First-principles data

1. Cu$_2$CaSnSSe$_3$ [Cm]: HSE06 hybrid DFT formation energy from the elements -0.80 eV per atom
2. O8P2SrTi [P-3, trigonal]: BLYP formation energy from the elements -2.78 eV per atom
3. PtPdAgGa [P4mm]: MS-PBEl formation energy from the elements -0.44 eV per atom
4. Pt7Te [Fm-3m]: vdW-DF3-opt1 formation energy from the elements 0.08 eV per atom
5. SrPAs [Cmcm]: optB86b-vdW (remark: doubtful: it includes the strain energy of another functional's geometry) formation energy from the elements -0.63 eV per atom
6. SrLaIr [Cmcm]: HSE06 hybrid DFT formation energy from the elements -0.45 eV per atom
7. BaCuSi [P$\bar{6}$m2]: r2SCAN meta-GGA formation energy from the elements -0.31 eV per atom
8. In2AlNAs2 [P3m1]: HSE06 hybrid DFT formation energy from the elements -0.24 eV per atom
9. ZnRhCuSi [F$\bar{4}$3m]: PET-MAD-S 1.6 (machine-learned potential) formation energy from the elements -0.20 eV per atom
10. Sr2Cu [I4/mcm]: HSE06 hybrid DFT (remark: doubtful: it includes the strain energy of another functional's geometry) formation energy from the elements 0.03 eV per atom
11. LiRu$_2$Si [Fm$\bar{3}$m]: HSE06 hybrid DFT formation energy from the elements -0.38 eV per atom
12. CdSb$_2$ [Pna2$_1$]: optB86b-vdW (remark: doubtful: it includes the strain energy of another functional's geometry) formation energy from the elements 0.07 eV per atom